Simulation summary

BiAgPdBaSb (No. 129), 1 + 1 superlattice by PET-MAD-S 1.6 (machine-learned potential) -> formation enthalpy -0.70 eV atom⁻¹
GaYGe (No. 10), 1 + 1 superlattice by DFT-PBEsol -> average volume per atom 21.3 Å^3/atom
Sn2Cr3V3 (No. 148), 2 + 2 superlattice by r2SCAN+rVV10 -> electronic DOS in a window of about ±0.4 eV centered on the Fermi energy 0.679 states/eV per atom
NbHfMgC (No. 10), 1 + 1 superlattice by DFT-HSE06 -> computed band gap Eg 0.00 eV
PbSnCo2Mn2Zr2 (No. 115), 1 + 1 superlattice by TM (remark: not the ground state) -> electronic DOS in a window of about ±0.4 eV centered on the Fermi energy 0.971 states/eV per atom, near-EF spin polarization -57.27 %, maximum local spin moment 3.067 Bohr magnetons
SnCr3 (No. 223) by rVV10 (remark: doubtful: it includes the strain energy of another functional's geometry) -> formation enthalpy 0.32 eV atom⁻¹
Ti2Co4IrPt (P4/mmm), 1 + 1 superlattice by PET-OMat-S (machine-learned potential) -> stiffness matrix element C44 160.9 GPa, isotropic Poisson ratio (VRH) 0.249, longitudinal sound speed in the polycrystalline material 5.555 km s⁻¹, vt (polycrystal) 3.210 km s⁻¹, Debye temperature from elastic constants 455.6 K
MgCaSrBa (No. 99), 1 + 1 superlattice by PBEsol+D3 -> average volume per atom 41.8 Å^3/atom
GaInAg2O4 (No. 13), 2 + 2 superlattice by DFT-r2SCAN -> formation enthalpy -1.34 eV atom⁻¹
Zr4RuRh3 (Amm2) by DFT-PBEsol -> average volume per atom 17.5 Å^3/atom
AlInTiHf (No. 99) by DFT-PBEsol -> formation enthalpy -0.31 eV atom⁻¹
BiPdRhLaAs (No. 129) by MACE-MPA-0 (machine-learned potential) -> Voigt–Reuss–Hill shear modulus 25.15 GPa, modulus of elasticity (Hill average) 68.95 GPa, stiffness matrix element C11 126.9 GPa, stiffness matrix element C12 69.06 GPa, stiffness matrix element C13 72.34 GPa, stiffness matrix element C33 120.0 GPa